Simulation summary

[harmonic transition-state theory on optB88-vdW//rev-vdW-DF2] elementary step N₂H₄* → NH₂NH* + H* on the Ru(0001) surface precovered by 1.3 chd nm⁻², 1.59 nm² cell, chd: 1,3-cyclohexadiene (remark: the same calculation in rev-vdW-DF2 missed its lab check on clean surfaces' barriers; the search may have missed a lower arrangement of the layer; any barrier to entering the layer is left out): log10(reaction probability per collision from the gas) at 300 °C, site blocking by the layer ignored = 0.0
[harmonic transition-state theory on optB88-vdW//rev-vdW-DF2] the reaction Ir(cod)(Cp)* → Ir(cyclo[CCH2CH2CHCHCH2CH2CH])(Cp)* + H* on Ir(211) precovered with 5.5 H per nm², 1.82 nm² cell, cod: 1,5-cyclooctadiene (remark: the same calculation in rev-vdW-DF2 missed its lab check on clean surfaces' barriers; the barrier may be far too high, as the path may not begin at the reactant's lowest pose; may be too fast, as any rise to the separated fragments isn't counted): log10(reaction probability per collision from the gas) at 300 °C, site blocking by the layer ignored = 0.0